Computed values

PbSnSSe (Cm) by r²SCAN -> unit-cell edge length a 14.78 Å, unit-cell parameter b 4.159 Å, unit-cell parameter c 8.958 Å